Computed values

[PBEsol] Mn4GaAl in Cmmm, no. 65, -2.4% biaxial strain in the (001) plane: volume = 10.9 Å³ per atom
[r2SCAN] CaIn2As2 in R-3m, no. 166: volume = 27.0 Å³ per atom
[r2SCAN] Li2TlI3 in P-4m2, no. 115, at 4 GPa: volume = 29.5 Å³ per atom
[r2SCAN] CuHg2AlTeS3 in P1, no. 1: volume = 24.0 Å³ per atom
[SevenNet-l3i5 (machine-learned potential)] Ti3CoIr2Al6 in Cmmm (remark: doubtful: it relaxed to a cell whose proportions differ from the given one's by over 8%): volume = 14.6 Å³ per atom
[PBEsol] MnFe3 in Pm-3n (remark: doubtful): volume = 10.8 Å³ per atom
[HISS] TaV2SiC4 in P3m1, +1% biaxial strain in the (10-10) plane: volume = 11.6 Å³ per atom
[TPSS] Sc2SbSe in P4/mmm: volume = 23.0 Å³ per atom